TaOCl<sub>3</sub> (space group P6<sub>3</sub>/m) | r2SCAN+rVV10 | compression modulus: 23 GPa
cesium copper tantalum selenide Cs<sub>2</sub>CuTaSe<sub>4</sub> (space group Fddd) | r2SCAN meta-GGA | enthalpy of formation: -1.17 eV/atom
In3Se2S2 (space group C2/m) | r2SCAN meta-GGA | net magnetic moment μ: 0.00 μ_B/atom
Cs<sub>4</sub>CdBi<sub>2</sub> intermetallic (space group R-3m) | r2SCAN meta-GGA | net magnetic moment μ: 0.00 μ_B/atom